According to r2SCAN molecular dynamics, a recoiling B atom in BN (space group F-43m) (bonded to 4 N, 184-atom cell at 0 K, kicked about 3° off [-1-1-1], 68° from pointing at a bonded neighbour, on a line that passes 0.2 Å from the N atom 4.7 Å ahead) (remark: not checked against measurements; from the kinematics of one head-on collision with a free atom) has an E_min of Xe ions to transfer E_d (any surviving defect) of 210 eV and a minimum incident electron energy to transfer the threshold displacement energy (any surviving defect) of 236 keV.
At the r2SCAN molecular dynamics level, a PKA on the Ga sublattice of gallium(III) nitride (space group P6_3mc) (wurtzite structure, bonded to 4 N, 192-atom cell at 0 K, kicked about 3° off the line of one of its bonds, towards that neighbour, 3° from pointing at a bonded neighbour, 108° from the c axis, on a line that passes 0.1 Å from the N atom 1.9 Å ahead) (remark: not checked against measurements; from the kinematics of one head-on collision with a free atom) shows an E_min of Xe ions to transfer E_d (any surviving defect) of 28.7 eV and a minimum incident electron energy to transfer the threshold displacement energy (any surviving defect) of 540 keV.
At the r2SCAN molecular dynamics level, a recoiling W atom in WS2 (2H polytype, bonded to 6 S, 150-atom cell at 0 K, at r2SCAN+rVV10's lattice, kicked about 3° off [-1010], 38° from pointing at a bonded neighbour, on a line that passes 1.5 Å from the S atom 1.9 Å ahead) (remark: not checked against measurements; may be off, as a trajectory didn't conserve energy well; from the kinematics of one head-on collision with a free atom) shows an E_min of Xe ions to transfer E_d (any surviving defect) of 32.0 eV and a minimum incident electron energy to transfer the threshold displacement energy (any surviving defect) of 1200 keV.
At the r2SCAN molecular dynamics level, a PKA on the Ga sublattice of InGaAs2 (indium gallium arsenide) (CuAu-ordered zinc blende structure, bonded to 4 As, 144-atom cell at 0 K, kicked about 3° off [001], 55° from pointing at a bonded neighbour, on a line that passes 1.9 Å from the As atom 4.6 Å ahead) (remark: not checked against measurements; from the kinematics of one head-on collision with a free atom) shows an E_min of Xe ions to transfer E_d (any surviving defect) of 15.1 eV and a minimum incident electron energy to transfer the threshold displacement energy (any surviving defect) of 329 keV.